crystal & symmetry & system & method & result \\
\hline
RhPd2S2 & Ibam & - & DFT-r2SCAN & volume-specific absorption cross-section σ_abs/V of a small sphere in H₂O (400–700 nm) 15 μm²/μm³; volume-specific absorption cross-section σ_abs/V of a small sphere in H₂O (700–1350 nm) 4.5 μm²/μm³ \\
CaSe2O5 & Pbcn & - & DFT-r2SCAN & conduction-band density-of-states effective mass 1.4 m0; effective conduction band density of states (300 K) 4e+19 per cm³; CB1–CB2 separation 0.24 eV; effective mass of holes 3.7 m0; valence band DOS mass 4.8 m0; NV (300 K) 2.7e+20 per cm³ \\
Sc6P2OS3 & C2/m & - & DFT-r2SCAN & Sc 3d projected DOS at the Fermi level (states/eV per Sc atom) 0.55; P 3p projected DOS at the Fermi level (states/eV per P atom) 0.051; O 2p projected DOS at the Fermi level (states/eV per O atom) 0.043; S 3p projected DOS at the Fermi level (states/eV per S atom) 0.058 \\
SnRhTi & Cm & - & r2SCAN shifted to the HSE06 gap & refractive index in the long-wavelength limit 4.71; high-frequency dielectric constant 22.1; RI at 589 nm 5.10; birefringence in the long-wavelength limit 0.133; Δn at 589 nm 1.155; energy at which direct absorption first reaches 1 per micrometre 1.12 eV \\
SrC6 & P63/mmc & - & DFT-r2SCAN & density of electronic states at εF 0.23 per eV per atom \\
SnCr4CuSe8 & F-43m & 119Sn Mössbauer effect & DFT-r2SCAN & isomeric shift of Sn referred to CaSnO3 or SnO2 2.60 mm/s; QS(Sn) 0.00 mm/s \\
MgAg7 & Fm-3m & - & DFT-r2SCAN & E_f -0.1 eV/atom \\
LaMgIrGe2 & I-4m2 & - & DFT-r2SCAN & elastic stiffness constant C11 171 GPa; elastic stiffness constant C12 72.6 GPa; elastic stiffness constant C13 74.3 GPa; elastic stiffness constant C33 182 GPa; elastic stiffness constant C44 72.0 GPa; elastic stiffness constant C66 59.1 GPa \\
Ce2Tc2Ge2C & C2/m & - & DFT-r2SCAN & Ce 5d electron count per atom (filled states) 2.1; Ce 4f electron count per atom (filled states) 1.1; cerium 4f band centre (filled states only, Fermi level at zero) -0.34 eV; Tc 4d electron count per atom (filled states) 6.1; technetium 4d band centre (filled states only, Fermi level at zero) -2.44 eV; Ge 4s electron count per atom (filled states) 1.3 \\
SrIn2I4 & C2/m & - & r2SCAN+rVV10 & ΔE_hull 40 meV per atom; E_coh 2.96 eV/atom; calculated density 4.69 g/cm3; formation energy per atom including spin-orbit coupling -1.074 eV/atom \\
Au & R-3m & - & DFT-r2SCAN & ⟨V_Bader⟩(Au) 17.6 Å³ \\
NiCuZn2 & P4/mmm & - & DFT-r2SCAN & density of electronic states at εF 0.42 per eV per atom \\
TaNb2Rh & P42/mmc & - & DFT-r2SCAN & perceptual lightness L* 85; color coordinate a* -2; CIELAB b* 0.00; colour coordinate C* (CIELAB) 2 \\
CoZrGe3 & Pbcm & - & DFT-r2SCAN & size of the Co NMR quadrupolar coupling CQ 12.6 MHz; highest Co NQR frequency 2.42 MHz \\
CuPd4Fe3 & P4/mmm & - & DFT-r2SCAN & volume per atom 14 Å³ per atom \\
SrIn3 & Cmcm & - & DFT-r2SCAN & first-neighbor distance r(In–In) 3.11 Å; shortest Sr–In distance 3.45 Å \\
Cr3Mo3Si2 & R32 & - & DFT-r2SCAN & perceptual lightness L* 83; color coordinate a* 0.00; CIELAB b* 2; colour coordinate C* (CIELAB) 2 \\
Bi2F7 & P21/m & - & r2SCAN+rVV10 & hole effective mass along [100] 0.88 m0; b-axis hole effective mass 1.7 m0; effective hole mass along the ab-plane normal 11 m0 \\
AuCuSi & F-43m & - & DFT-r2SCAN & perceptual lightness L* 94; color coordinate a* -8; CIELAB b* 47; colour coordinate C* (CIELAB) 48 \\
SrC8 & P6/mmm & - & DFT-r2SCAN & optical dielectric constant (real part, 633 nm) -5.5; imaginary part of the dielectric function at 633 nm 1.9 \\
PuNpSr2O6 & P21/c & - & DFT-r2SCAN & magnetisation μ0M 0.52 T \\
Hg2ReO5 & P-1 & - & r2SCAN+rVV10 & elastic stiffness constant C45 3.9 GPa; elastic stiffness constant C46 -1.7 GPa; elastic stiffness constant C56 -1.7 GPa \\
Cr2CAs & R-3m & - & DFT-r2SCAN & average spin moment per Cr atom including induced moments 2.15 μB \\
MgTl2Te2 & Ibam & - & r2SCAN+rVV10 & shortest Mg–Te distance 2.80 Å; shortest Tl–Te distance 3.33 Å \\
LiBrO4·3H2O & P63mc & - & r2SCAN+rVV10 & bulk modulus K 27 GPa \\
ordered Ga0.5Al0.5Bi & I-42d & - & r2SCAN+rVV10 & elastic stiffness constant C11 68.4 GPa; elastic stiffness constant C12 34.0 GPa; elastic stiffness constant C13 34.0 GPa; elastic stiffness constant C33 68.4 GPa; elastic stiffness constant C44 33.1 GPa; elastic stiffness constant C66 33.0 GPa \\
Zn4Rh3Mn & P4/mmm & - & DFT-r2SCAN & unscreened Drude plasma energy 4.78 eV; lowest unscreened intraband plasma energy over electric-field directions 3.67 eV; lowest plasmon excitation energy 13.14 eV; plasmonic FOM (−Re ε/Im ε) at 633 nm 0.10; total solar absorptance of an opaque surface 41 %; VLT (10 nm film) 25 % \\
AlTlTe2 & I4/mcm & - & r2SCAN+rVV10 & ΔE_hull 0.0 meV per atom; E_coh 3.33 eV/atom; calculated density 6.52 g/cm3; formation energy per atom including spin-orbit coupling -0.507 eV/atom \\
Sc6C2NS2 & C2/m & - & DFT-r2SCAN & optical dielectric constant (real part, 633 nm) 9.4; imaginary part of the dielectric function at 633 nm 7.4 \\
Ni3CoY2As4 & P-4m2 & - & DFT-r2SCAN & magnetic moment at the Co site 1.39 μB \\
SnSrTeO6 & P312 & - & DFT-r2SCAN & shear modulus 48.0 GPa; modulus of elasticity 124 GPa; Poisson's ratio 0.29; calculated density 5.43 g/cm3; hydrostatic bulk modulus 88.4 GPa; universal elastic anisotropy (AU) 1.0 \\
TaAgCa2O6 & P21/m & - & r2SCAN shifted to the HSE06 gap & refractive index in the long-wavelength limit 2.44; high-frequency dielectric constant 5.96; RI at 589 nm 3.33; birefringence in the long-wavelength limit 0.565; Δn at 589 nm 1.664; energy at which direct absorption first reaches 1 per micrometre 1.92 eV \\